Calculated properties

When an unsupported 8-cation-layer HfO2 (011) slab cleaved from the monoclinic P21/c phase (surface cell: 1 × 2, adsorbates: none) is calculated with one-shot HSE06 on r2SCAN+rVV10 orbitals and geometries (remark: not checked against measurements), the E_surf (mean of both faces) is 1.6 J/m2 and the energy with respect to the bulk monoclinic (P21/c) phase is 469.4 meV per cation. We ran one-shot HSE06 on r2SCAN+rVV10 orbitals and geometries on a freestanding ZrO2 membrane with (001) faces and 8 cation layers, derived from the polar oIII polymorph (Pca2_1) (Ps along c, 1×2 surface mesh, O²⁻ added to and removed from the positive and negative faces respectively, 1 each per 53 Å² cell) (remark: not checked against measurements) and found that its E_surf (mean of both faces) is 1.8 J/m2, its energy with respect to the bulk monoclinic (P21/c) phase is 428.5 meV per cation and its ΔE_bulk of the parent phase relative to the m-phase (P21/c) is 62.4 meV per cation. When a slab model of the tetragonal Hf0.5Zr0.5O2 (101) surface (P42/nmc, free-standing, 5 cation layers) (hkl for a 3.6 × 3.6 × 5.2 Å cell, Hf/Zr planes alternating, 1 × (O → 2 Cl) per face per 45 Å²) is calculated with r2SCAN+rVV10 (remark: not checked against measurements), the E_surf (mean of both faces, relative to the crystal and free HCl and H2O at 0 K) is 0.7 J/m2, the E_form referenced to monoclinic P21/c bulk and free molecular HCl and H2O at 0 K is 292.8 meV per cation, the ΔE_bulk of the parent phase relative to the m-phase (P21/c) is 94.9 meV per cation, the reaction energy relative to the bare film per O replaced by 2 Cl, consuming HCl and releasing H2O (negative if favorable) is -2.262 eV, the abs. face-to-face vacuum-level offset is 0.01 eV and the ionisation energy change ΔIE from the bare film (bulk band-edge reference, two-face average) is 1.09 eV.